Simulation summary

According to RPBE-D3//r²SCAN+rVV10, EtSH adsorbed on bare β-Si3N4(10-10) (not dissociated, surface concentration 0.76E14 cm-2) (remark: not checked against measurements) has an adsorption energy E$_{ads}$ (negative = exothermic) of -1.71 eV.
At the RPBE//rev-vdW-DF2 level, H$_2$ on PtSi(011) (axes b < a < c), Si termination, precovered with 5.1 H per nm² (1.58 nm² of surface per periodic cell) (remark: the same calculation in rev-vdW-DF2 missed its lab check on clean surfaces) shows an E$_{ads}$ (negative if bound) of 0.02 eV.
At the vdW-DF2 level, RuCp2 adsorbed on Cu(100), with half a layer of Cl in fourfold hollows (c(2×2)) (coverage 0.99 per nm², intact) (remark: not checked against measurements; the slab relaxes otherwise than in r2SCAN+rVV10) shows an adsorption energy E$_{ads}$ (negative = exothermic) of -0.85 eV.
According to RPBE//rev-vdW-DF2, MoBr$_4$ on Si-precovered (8.9 nm⁻²), Si-terminated Mo$_3$Si(110) (1.35 nm² of surface per periodic cell) (remark: the same calculation in rev-vdW-DF2 missed its lab check on clean surfaces; an adsorbed state may be short-lived) has an E$_{ads}$ (negative if bound) of -0.79 eV.
According to optB88-vdW//rev-vdW-DF2, H$_2$ on Al/Ir-terminated IrAl(110) with 4.9 preadsorbed I atoms/nm² (1.02 nm² of surface per periodic cell) (remark: the same calculation in rev-vdW-DF2 missed its lab check on clean surfaces; it may split as it lands) has an E$_{ads}$ (negative if bound) of -0.09 eV and a change in adsorption energy relative to the clean surface (positive = weaker binding) of -0.03 eV.
According to r²SCAN+rVV10, MoO$_2$Cl$_2$ on monoclinic ZrO$_2$(001) after fluorination to 7.5 bridging F per square nanometre (not dissociated, surface concentration 0.93E14 cm-2) (remark: not checked against measurements) has an adsorption energy E$_{ads}$ (negative = exothermic) of -2.06 eV.
According to ωB97M-V//r²SCAN+rVV10, W(CO)$_6$ on bare hex-La$_2$O$_3$(0001) (not dissociated, surface concentration 0.83E14 cm-2) (remark: not checked against measurements) has an adsorption energy E$_{ads}$ (negative = exothermic) of -1.05 eV.
At the rev-vdW-DF2 level, RuCp2 adsorbed on Pt(111), with a quarter layer of O in fcc hollows (2×2) (coverage 0.94 per nm², intact) (remark: not checked against measurements; partly dissociated, with a bond stretched by over 18%; a bond of the surface opens) shows an adsorption energy E$_{ads}$ (negative = exothermic) of -1.35 eV.
At the RPBE//rev-vdW-DF2 level, CF$_3$CHO(ads) on Ir(100) (remark: the same calculation in rev-vdW-DF2 missed its lab check) shows an E$_{ads}$ (negative if bound) of -0.30 eV and a formation energy referenced to gas-phase H$_2$O, CH$_4$, HF and H$_2$ of 5.01 eV.
At the r²SCAN+rVV10//rev-vdW-DF2 level, (CH3)2NNH2 on EtCp-precovered Mo(110) (2.3 EtCp/nm²) (surface cell area 1.75 nm²) (remark: the same calculation in rev-vdW-DF2 missed its lab check on clean surfaces) shows an E$_{ads}$ (negative if bound) of -1.01 eV.
At the rev-vdW-DF2//r²SCAN+rVV10 level, Ta(NtBu)(NEt2)3 adsorbed on Si0.5Ge0.5(100)-(2×1), with one Cl on each dimer atom (not dissociated, surface concentration 0.41E14 cm-2) (remark: not checked against measurements; the gap nearly closes, so it's sensitive to the cell and method; one random arrangement of the alloy) shows an adsorption energy E$_{ads}$ (negative = exothermic) of -0.64 eV.
According to HSE06-D3//r²SCAN+rVV10, Mo(CO)6 adsorbed on hydroxylated wurtzite ZnO(0001) with 5.6 bridging OH per nm² (molecular adsorption, coverage 0.92 nm⁻²) (remark: not checked against measurements; the slab has an unscreened polarization field; a bond of the surface opens) has an adsorption energy E$_{ads}$ (negative = exothermic) of -1.62 eV.
At the optB88-vdW//rev-vdW-DF2 level, CH3 adsorbed on Al/Ni-terminated NiAl(110) precovered with 3.2 CH2CHCH2 per nm² (0.94 nm² cell) (remark: the same calculation in rev-vdW-DF2 missed its lab check on clean surfaces) shows an E$_{ads}$ (negative if bound) of -1.66 eV and a change in adsorption energy relative to the clean surface (positive = weaker binding) of -0.07 eV.
At the rev-vdW-DF2//r²SCAN+rVV10 level, C2H4 adsorbed on fluorinated rutile SnO2(110), with 4.7 terminal F and 4.7 bridging F per nm² (coverage 0.78 per nm², intact) (remark: not checked against measurements; depends on the slab's thickness) shows an adsorption energy E$_{ads}$ (negative = exothermic) of -0.44 eV.
At the r²SCAN+rVV10//rev-vdW-DF2 level, Rh(MeCp)(chd) adsorbed on Rh(211) precovered with 7.9 O per nm² (1.78 nm² cell, chd: 1,3-cyclohexadiene) (remark: the same calculation in rev-vdW-DF2 missed its lab check on clean surfaces; the layer rearranges into a higher form than its reference, and a lower one may exist; an adsorbate's ring lies on the surface, and has nearly left its metal; the slab's lower magnetic state isn't used) shows an E$_{ads}$ (negative if bound) of -1.67 eV.
At the r²SCAN+rVV10//rev-vdW-DF2 level, SiCl$_4$ adsorbed on Si-terminated tetragonal MoSi$_2$(112) precovered with 4.0 N(CH$_3$)$_2$ per nm² (1.24 nm² of surface per periodic cell) (remark: the same calculation in rev-vdW-DF2 missed its lab check on clean surfaces) shows an E$_{ads}$ (negative if bound) of -0.42 eV and a change in adsorption energy relative to the clean surface (positive = weaker binding) of 0.01 eV.
According to RPBE//rev-vdW-DF2, Ru(C6H6)(tmm) adsorbed on Ru(0001) precovered with 10.1 O per nm² (1.59 nm² cell, tmm: trimethylenemethane) (remark: the same calculation in rev-vdW-DF2 missed its lab check on clean surfaces) has an E$_{ads}$ (negative if bound) of 0.53 eV and a change in adsorption energy relative to the clean surface (positive = weaker binding) of 0.35 eV.
According to r²SCAN+rVV10, EtOH adsorbed on fluorinated bixbyite In2O3(111), with 10.1 F per nm² (not dissociated, surface concentration 0.56E14 cm-2) (remark: not checked against measurements; one of several forms of this termination; a bond of the surface opens) has an adsorption energy E$_{ads}$ (negative = exothermic) of -1.55 eV.
According to rev-vdW-DF2, AlHCl$_2$ on Al/Ru-terminated RuAl(110) (remark: this method missed its lab check; some starts fell apart, so it may be short-lived) has an E$_{ads}$ (negative if bound) of -2.92 eV and a formation energy relative to Al(s), HCl(g) and H$_2$(g) of -4.59 eV.
At the r²SCAN+rVV10 level, SiMe3(NMe2) adsorbed on α-cristobalite SiO2(101) with 4.9 OCH3 per nm² (coverage 0.61 per nm², intact) (remark: not checked against measurements; at best metastable, as a reacted form is lower in r2SCAN+rVV10) shows an adsorption energy E$_{ads}$ (negative = exothermic) of -0.49 eV.
At the RPBE//rev-vdW-DF2 level, SiCl$_3$F on Co/Si-terminated CoSi$_2$(110) (remark: the same calculation in rev-vdW-DF2 missed its lab check) shows an E$_{ads}$ (negative if bound) of 0.23 eV and a formation energy referenced to gas-phase HF, SiH$_4$, HCl and H$_2$ of -2.98 eV.
According to RPBE-D3//r²SCAN+rVV10, Si$_2$Cl$_6$ adsorbed on a bare In$_{0.5}$Ga$_{0.5}$As(110) slab (not dissociated, surface concentration 0.69E14 cm-2) (remark: the same calculation in r2SCAN+rVV10 missed its lab check; the alloy is an ordered stand-in; at best metastable, as a reacted form is lower in r2SCAN+rVV10) has an adsorption energy E$_{ads}$ (negative = exothermic) of -0.61 eV.
At the HSE06-D3//r²SCAN+rVV10 level, ZrCp(NMe2)3 adsorbed on bare β-Ga2O3(010) (not dissociated, surface concentration 0.73E14 cm-2) (remark: not checked against measurements; the surface is metastable, as it has a lower form; a bond of the surface opens) shows an adsorption energy E$_{ads}$ (negative = exothermic) of -4.82 eV.
At the r²SCAN+rVV10 level, MgCp2 adsorbed on hydroxylated monoclinic HfO2(001), with 7.6 bridging OH per nm² (not dissociated, surface concentration 0.95E14 cm-2) (remark: not checked against measurements; partly dissociated, with a bond stretched by over 18%) shows an adsorption energy E$_{ads}$ (negative = exothermic) of -1.25 eV.